Calculated properties

At the LAK level, fluorite-type SiO2 (space group Fm-3m) (remark: doubtful: it includes the strain energy of another functional's geometry) shows a relative energy vs. the P1 polymorph of 1406 meV/atom.